## HfZrCSi [Pm]
r2SCAN results
volumetric mass density: 8.291 g/cc
mean nearest-neighbour distance: 2.301 Å
length of lattice vector a: 4.989 Å
length of lattice vector b: 3.354 Å
c: 7.506 Å
β angle of the conventional unit cell: 98.88 deg

## ZrTiS4 [P2/m, monoclinic]
r2SCAN+D3(BJ) results
volumetric mass density: 3.549 g/cc
mean nearest-neighbour distance: 2.457 Å
length of lattice vector a: 5.752 Å
length of lattice vector b: 3.543 Å
c: 6.138 Å
β angle of the conventional unit cell: 90.10 deg

## HfTiV4Mo2N4 [Pmn21, orthorhombic], 2 + 2 superlattice
r2SCAN results
volumetric mass density: 8.114 g/cc
mean nearest-neighbour distance: 2.040 Å
length of lattice vector a: 4.182 Å
length of lattice vector b: 8.465 Å
c: 7.841 Å
mean separation ⟨d⟩ between titanium and its 3 closest neighbors: 2.069 Å

## La4Pd4CuAg [Pmma, orthorhombic], 2 + 2 superlattice
r2SCAN results
volumetric mass density: 7.998 g/cc
mean nearest-neighbour distance: 2.813 Å
length of lattice vector a: 14.68 Å
length of lattice vector b: 3.921 Å
c: 8.315 Å
mean separation ⟨d⟩ between silver and its 2 closest neighbors: 2.801 Å

## Zr8Cu2AsP [P422, tetragonal], 1 + 1 superlattice
r2SCAN results
volumetric mass density: 6.933 g/cc
mean nearest-neighbour distance: 2.767 Å
length of lattice vector a: 6.515 Å
c: 5.433 Å
mean separation ⟨d⟩ between phosphorus and its 10 closest neighbors: 2.777 Å
mean separation ⟨d⟩ between arsenic and its 10 closest neighbors: 2.800 Å

## BaSrCuO3 [Pmmm, orthorhombic], 1 + 1 superlattice
r2SCAN results
volumetric mass density: 5.880 g/cc
mean nearest-neighbour distance: 2.171 Å
length of lattice vector a: 3.668 Å
length of lattice vector b: 4.031 Å
c: 12.86 Å
mean separation ⟨d⟩ between barium and its 7 closest neighbors: 2.689 Å

## Cs2Al2BiAsH2 [P3m1, trigonal], 1 + 1 superlattice
HSE06 results
volumetric mass density: 4.564 g/cc
mean nearest-neighbour distance: 2.194 Å
length of lattice vector a: 4.354 Å
c: 13.42 Å
mean separation ⟨d⟩ between bismuth and its 3 closest neighbors: 2.705 Å
mean separation ⟨d⟩ between arsenic and its 3 closest neighbors: 2.600 Å

## Y4GePTe2 [Cmmm, orthorhombic]
r2SCAN results
volumetric mass density: 5.539 g/cc
mean nearest-neighbour distance: 2.981 Å
length of lattice vector a: 8.476 Å
length of lattice vector b: 11.93 Å
c: 4.237 Å
mean separation ⟨d⟩ between yttrium and its 6 closest neighbors: 2.991 Å

## W2HfVS8 [Pmm2, orthorhombic], 1 + 1 superlattice
r2SCAN+D3(BJ) results
volumetric mass density: 6.285 g/cc
mean nearest-neighbour distance: 2.405 Å
length of lattice vector a: 3.245 Å
length of lattice vector b: 12.26 Å
c: 5.667 Å
mean separation ⟨d⟩ between vanadium and its 6 closest neighbors: 2.375 Å

## Pd2NiPtSi2 [P-4m2, tetragonal], 1 + 1 superlattice
r2SCAN results
volumetric mass density: 10.51 g/cc
mean nearest-neighbour distance: 2.348 Å
length of lattice vector a: 3.657 Å
c: 6.179 Å
mean separation ⟨d⟩ between nickel and its 8 closest neighbors: 2.488 Å
mean separation ⟨d⟩ between platinum and its 8 closest neighbors: 2.488 Å

## NaLiSc2S4 [P3m1, trigonal], 2 + 2 superlattice
r2SCAN results
volumetric mass density: 2.675 g/cc
mean nearest-neighbour distance: 2.631 Å
length of lattice vector a: 3.715 Å
c: 25.78 Å
mean separation ⟨d⟩ between sodium and its 6 closest neighbors: 2.861 Å
mean separation ⟨d⟩ between lithium and its 6 closest neighbors: 2.704 Å

## CoNi [P4/mmm, tetragonal], 3 + 3 superlattice
PBEsol results
volumetric mass density: 9.432 g/cc
mean nearest-neighbour distance: 2.442 Å
length of lattice vector a: 2.443 Å
c: 10.41 Å
mean separation ⟨d⟩ between nickel and its 12 closest neighbors: 2.450 Å
mean separation ⟨d⟩ between cobalt and its 12 closest neighbors: 2.443 Å

## Al2SeSBrCl [Pm, monoclinic], 1 + 1 superlattice
HSE06+D3 results
volumetric mass density: 2.974 g/cc
mean nearest-neighbour distance: 2.224 Å
length of lattice vector a: 6.437 Å
length of lattice vector b: 3.719 Å
c: 13.08 Å
β angle of the conventional unit cell: 90.00 deg

## MoMnCoGa [F-43m, cubic]
PBEsol results
volumetric mass density: 9.457 g/cc
mean nearest-neighbour distance: 2.517 Å
length of lattice vector a: 5.812 Å
mean separation ⟨d⟩ between cobalt and its 8 closest neighbors: 2.517 Å

## Y3Sc3Zn2N2 [R-3m], 2 + 2 superlattice
r2SCAN results
volumetric mass density: 4.838 g/cc
mean nearest-neighbour distance: 2.448 Å
length of lattice vector a: 6.479 Å
c: 31.74 Å
mean separation ⟨d⟩ between scandium and its 2 closest neighbors: 2.223 Å
mean separation ⟨d⟩ between yttrium and its 2 closest neighbors: 2.363 Å

## IrFe2Co2Ni [P21, monoclinic], 2 + 2 superlattice
PBEsol results
volumetric mass density: 11.82 g/cc
mean nearest-neighbour distance: 2.484 Å
length of lattice vector a: 4.362 Å
length of lattice vector b: 7.530 Å
c: 8.353 Å
β angle of the conventional unit cell: 100.3 deg

## MoNi3Cu2Pd2 [Pm, monoclinic], 2 + 2 superlattice
r2SCAN results
volumetric mass density: 10.18 g/cc
mean nearest-neighbour distance: 2.504 Å
length of lattice vector a: 7.276 Å
length of lattice vector b: 3.716 Å
c: 7.387 Å
β angle of the conventional unit cell: 90.20 deg

## MgCdS2 [I-42d, tetragonal]
HSE06 results
volumetric mass density: 3.472 g/cc
mean nearest-neighbour distance: 2.474 Å
length of lattice vector a: 5.766 Å
c: 11.56 Å
mean separation ⟨d⟩ between cadmium and its 4 closest neighbors: 2.551 Å

## Zn2CrWN4 [P3m1], 1 + 1 superlattice
r2SCAN results
volumetric mass density: 8.752 g/cc
mean nearest-neighbour distance: 1.970 Å
length of lattice vector a: 2.862 Å
c: 11.30 Å
mean separation ⟨d⟩ between tungsten and its 6 closest neighbors: 2.099 Å
mean separation ⟨d⟩ between chromium and its 6 closest neighbors: 2.023 Å

## Y2Co3Ru3Ni4 [P6/mmm, hexagonal], 2 + 2 superlattice
PBEsol results
volumetric mass density: 8.744 g/cc
mean nearest-neighbour distance: 2.501 Å
length of lattice vector a: 4.937 Å
c: 16.06 Å
mean separation ⟨d⟩ between ruthenium and its 8 closest neighbors: 2.498 Å
mean separation ⟨d⟩ between cobalt and its 8 closest neighbors: 2.433 Å

## Cu5Pt5InPb [Pmmm, orthorhombic], 1 + 1 superlattice
r2SCAN results
volumetric mass density: 15.07 g/cc
mean nearest-neighbour distance: 2.665 Å
length of lattice vector a: 3.781 Å
length of lattice vector b: 4.002 Å
c: 11.76 Å
mean separation ⟨d⟩ between platinum and its 12 closest neighbors: 2.754 Å

## Pt6AlGa [Fm-3m, cubic], 1 + 1 superlattice
r2SCAN results
volumetric mass density: 17.72 g/cc
mean nearest-neighbour distance: 2.758 Å
length of lattice vector a: 7.802 Å
mean separation ⟨d⟩ between aluminum and its 12 closest neighbors: 2.758 Å
mean separation ⟨d⟩ between gallium and its 12 closest neighbors: 2.758 Å

## Fe6AlGa [P4/mmm, tetragonal], 1 + 1 superlattice
PBEsol results
volumetric mass density: 7.889 g/cc
mean nearest-neighbour distance: 2.453 Å
length of lattice vector a: 4.002 Å
c: 5.674 Å
mean separation ⟨d⟩ between gallium and its 8 closest neighbors: 2.453 Å
mean separation ⟨d⟩ between aluminum and its 8 closest neighbors: 2.453 Å

## NiAl2 [Fm-3m]
r2SCAN results
volumetric mass density: 4.186 g/cc
mean nearest-neighbour distance: 2.439 Å
length of lattice vector a: 5.633 Å
mean separation ⟨d⟩ between nickel and its 8 closest neighbors: 2.439 Å

## Mn2Co4AlGe [P4/nmm, tetragonal], 2 + 2 superlattice
PBEsol results
volumetric mass density: 8.250 g/cc
mean nearest-neighbour distance: 2.431 Å
length of lattice vector a: 3.984 Å
c: 11.29 Å
mean separation ⟨d⟩ between germanium and its 8 closest neighbors: 2.437 Å
mean separation ⟨d⟩ between aluminum and its 8 closest neighbors: 2.446 Å

## HfNbSi2C4 [Pm, monoclinic], 2 + 2 superlattice
r2SCAN results
volumetric mass density: 6.370 g/cc
mean nearest-neighbour distance: 1.932 Å
length of lattice vector a: 6.157 Å
length of lattice vector b: 3.300 Å
c: 9.636 Å
β angle of the conventional unit cell: 90.30 deg

## CsBaSb [P63/mmc, hexagonal]
HSE06 results
volumetric mass density: 5.106 g/cc
mean nearest-neighbour distance: 3.663 Å
length of lattice vector a: 6.213 Å
c: 7.628 Å
mean separation ⟨d⟩ between cesium and its 14 closest neighbors: 4.027 Å

## LaSc2Si [Cmcm]
r2SCAN results
volumetric mass density: 4.201 g/cc
mean nearest-neighbour distance: 2.953 Å
length of lattice vector a: 4.322 Å
length of lattice vector b: 21.20 Å
c: 4.433 Å
mean separation ⟨d⟩ between scandium and its 10 closest neighbors: 3.168 Å

## TaVIr2 [P4/mmm], 2 + 2 superlattice
r2SCAN results
volumetric mass density: 17.30 g/cc
mean nearest-neighbour distance: 2.693 Å
length of lattice vector a: 2.817 Å
c: 14.91 Å
mean separation ⟨d⟩ between vanadium and its 12 closest neighbors: 2.703 Å
mean separation ⟨d⟩ between tantalum and its 12 closest neighbors: 2.813 Å

## Ca2Pd2Al2SiGe [Pm], 2 + 2 superlattice
r2SCAN results
volumetric mass density: 4.485 g/cc
mean nearest-neighbour distance: 2.634 Å
length of lattice vector a: 7.219 Å
length of lattice vector b: 4.257 Å
c: 11.15 Å
β angle of the conventional unit cell: 104.6 deg

## Nb2V2PdIn [Cmmm, orthorhombic], 1 + 1 superlattice
r2SCAN results
volumetric mass density: 8.586 g/cc
mean nearest-neighbour distance: 2.697 Å
length of lattice vector a: 3.418 Å
length of lattice vector b: 13.80 Å
c: 4.173 Å
mean separation ⟨d⟩ between niobium and its 14 closest neighbors: 2.950 Å

## TaTiNbMo3 [P2/c, monoclinic], 2 + 2 superlattice
r2SCAN results
volumetric mass density: 10.23 g/cc
mean nearest-neighbour distance: 2.725 Å
length of lattice vector a: 6.469 Å
length of lattice vector b: 6.389 Å
c: 10.17 Å
β angle of the conventional unit cell: 109.7 deg